[rev-vdW-DF2] Sn6Se2Te3S (space group C2): formation energy = -0.4 eV/atom